DFT results

B on the Ga site in CuAu-ordered GaAlAs₂ (alloy with an ordered atomic arrangement) was studied in DFT-r2SCAN, where its nearest-neighbour B–As distance, charge state 0 equals 2.17 Å and its off-center displacement of B (charge state 0) equals 0.01 Å.